DFT results

BaMnSb2 (I4/mmm), +3% biaxial strain in the (001) plane by DFT (PBEsol) => strain normal to the (001) plane -2.849 %
L10 GaMn (P4/mmm, #123), +1% (001) biaxial strain by DFT (PBEsol) => strain normal to the (001) plane -1.236 %
chromium(II) oxide (P4₂/mmc, #131), -1.6% (001) biaxial strain by DFT (r2SCAN) => strain normal to the (001) plane 1.185 %
C16 NiZr₂, +0.8% (001) biaxial strain by DFT (PBE) => strain normal to the (001) plane -0.846 %